According to DFT (PBEsol), C randomly substituted for N in TaN in Fm-3m (defect-to-lattice-site ratio 5.8:100, corresponding to 12% of the nitrogen positions) (remark: the perfect host distorts too) has a density of 15.3 g/cc and a relative volume difference from the pristine crystal with the same number of sites (uncertain by 0.5 percentage points or more) of 0.7 %.

According to r2SCAN+rVV10, wurtzite Al0.67Sc0.33N co-doped with Ca (2.08% of cation sites) and Si (2.08% of cation sites) (zero pressure, one Al30Sc16SiCaN48 SQS) has a density of 3.385 g/cc, an effective polar phonon frequency perpendicular to c of 606 1/cm and an effective polar phonon frequency (∥ c) of 490 1/cm.